Simulation summary

Task: estimate the HSE06+SOC result for electrons in Bi2Al4O9 (space group Pbam).
Answer: highest power factor normalised by the relaxation time at 300 K 3.6 ×10¹⁰ W/(m K² s), highest power factor normalised by the relaxation time at 600 K 10 ×10¹⁰ W/(m K² s) and highest power factor normalised by the relaxation time at 900 K 19 ×10¹⁰ W/(m K² s)